DFT results

CuAu-ordered CuAlSe2 [P-4m2], Zn substituting for Cu, 1 in 8 by r²SCAN+rVV10 (remark: doubtful) → total spin moment per cell 0.926 Bohr magnetons
cubic Ir3 V1 [Pm-3m], Pd replacing vanadium, 1 in 8 by GGA-PBEsol → density of states within about 0.4 eV of the Fermi energy 0.738 states/eV per atom
rhombohedral Al2 Cu1 Ni2(11-20) surface [R3m], 9.3 Å film by HSE03 → density of states within about 0.2 eV of the Fermi energy 0.382 states/eV per atom
orthorhombic Pb3 Se3 Sn1 Te1 [Amm2], neutral Pb-on-Sn antisite, 32-atom cell by mBJ → calculated largest energy gap near the Fermi level 0.403 eV, calculated energy gap between occupied and unoccupied states 0.403 eV